Computed values

formula & symmetry & theory & Fermi-level density of states [per eV per atom] \\
\hline
Pd$_{7}$Se$_{2}$ & P2$_{1}$/c & r2SCAN meta-GGA & 0.48 \\
MgNi$_{5}$B$_{2}$ & Immm & r2SCAN meta-GGA & 0.44 \\
La8PtZn2 & C2/m & r2SCAN meta-GGA & 0.96 \\
LaMg$_{3}$Pd$_{2}$ & P6/mmm & r2SCAN meta-GGA & 0.62 \\